With PBE0-D3(BJ)/SMD//B3LYP-D4, we obtain for the aqueous oxidation of the Si-H bond of Si(OSiH3)3-H (a cluster model of silicon's native oxide) by peracetic acid (with 3 extra water molecules treated explicitly, 1 mol L⁻¹ etchant, oxidation via a multistep mechanism) (remark: this method missed its lab check; the change with temperature is unreliable) a log10 k (Eyring, per bond, k in s⁻¹, 80 °C, 1 M etchant) of -3.2.
Calculations on water-induced Ge–Si bond scission in aqueous GeH(GeH$_{3}$)$_{2}$-SiH$_{3}$ (a molecular model of SiGe) (direct mechanism in pure water, no adduct, 3 extra explicit H2O) with ωB97M-V/C-PCM//B3LYP-D4 (remark: this method missed its lab check; the change with temperature is unreliable; ωB97M-V's barriers for Ge and SiGe are far above those from measured etch rates) yield a common logarithm of the transition-state theory (TST) rate per bond per second in pure water at 80 °C of -20.7 and a common logarithm of the transition-state theory (TST) rate per bond per second in pure water at 160 °C of -15.8.